Calculated properties

At the r2SCAN+rVV10 level, the etch step *In + *OH + HF(g) + NH3(g) → *In-F + H2O(g) + NH3(g) (HF turning OH into H2O, with NH3 as the proton's relay) on hydroxylated bixbyite In2O3 (111) surface at a bridging-OH density of 3.4 nm⁻² (1.78 nm² surface cell) (remark: the saddle covers only a later part of the step) shows a In-F distance at the transition state (a bond that the reaction forms) of 2.10 Å, a N-H distance at the transition state (a bond that the reaction forms) of 1.04 Å, a O-H distance at the transition state (a bond that the reaction forms) of 1.14 Å, a F-H distance at the transition state (a bond that the reaction breaks) of 1.72 Å, a N-H distance at the transition state (a bond that the reaction breaks) of 1.39 Å and a O-In distance at the transition state (a bond that the reaction breaks, shorter of two) of 2.22 Å.